We ran RPBE//rev-vdW-DF2 on the surface reaction CH3CCC(CH3)O_ads → CH3CCCCH3_ads + O_ads on single-crystal Mo(110) and found that its barrier height from the adsorbed reactant to the transition state is 0.24 eV and its apparent activation barrier, referenced to the gas-phase reactant is -3.06 eV.